DFT results

| crystal | case | functional | remark | Fermi contact term for ¹¹⁵In [MHz] | A_min(¹¹⁵In) (hyperfine principal value of smallest magnitude) [MHz] | intermediate-magnitude principal value of the ¹¹⁵In hyperfine tensor [MHz] | ¹¹⁵In hyperfine interaction along the principal axis of strongest coupling [MHz] |
|---|---|---|---|---|---|---|---|
| amorphous InGaZnO4 of low density (4.75 g/cm³) | In atom (neighbours O at 2.09, 2.13, 2.20, 2.25, 2.30 and 2.44 Å; nearest metal Zn at 2.88 Å; 3.87 Å from the defect) at an O vacancy (charge +1; the missing O was bonded to 1 In and 3 Zn; nearest metals In at 2.1 Å, Zn at 2.1 Å, Zn at 2.4 Å, Zn at 3.0 Å and Zn at 3.1 Å) | DFT-r2SCAN | not checked against measurements; a learned potential made the glass; it may ionize in a larger cell; this method's Ga and In couplings were 30 to 70% too small in two measured radicals; the isotropic part lacks core polarization; this form is never the stable one in HSE06 | 150 | 149 | 150 | 151 |